Compound, Symmetry, Case, Functional, Defect formation energy [eV]
Al6Ga2As5Sb3, "Cm, no. 8", "neutral V_{As} defect (site 3 of 5), 32-atom cell, from the pure elements", DFT-PBEsol, 3.4
SnSc2Mg, "P4/mmm, no. 123", "neutral Sc_{Sn} defect, 32-atom cell, from the pure elements", r²SCAN+D3(BJ), 2.7